Calculated properties

Formula & Case & Functional & Remark & Result \\
\hline
bare Cu(111) & surface Cu atom (bonded to 9 Cu, and to W of the adsorbate; 0.1 Å above the adsorbate-free surface's top heavy atom; one of 3 alike) beside the adsorbed product of the step WCl4* → WCl3* + Cl* (earlier: WCl5 dissociates at its bond to Cl), coverage 1.14 per nm² & RPBE ΔSCF on r2SCAN+rVV10 geometries & its lab check passed, but had no case like this; the product may have lower forms & Cu 2p3/2 core-level binding energy relative to E_F (calibrated against one experimental peak) 932.60 eV; ΔE_B(Cu 2p3/2) relative to the substrate line -0.21 eV \\
bare Cu2O(111) & surface Cu atom (bonded to O; 3.0 Å below the adsorbate-free surface's top heavy atom; one of 3 alike) beside reacted GaEt3 (split into C4H10Ga (on O) and C2H5CuO (with CuO from the slab, with no bond to the surface)), coverage 0.81 per nm² & HSE06 ΔSCF on r2SCAN+rVV10 geometries & its lab check passed, but had no case like this; another termination may be more stable; the surface is metastable, as it has a lower form; includes a rearrangement of the slab; its calibration, in a metal, may not carry over; other products may be lower; less sure for a transition metal in a compound & Cu 2p3/2 binding energy (referenced to the vacuum level of the adsorbate-free surface, calibrated to one measured line) 937.43 eV \\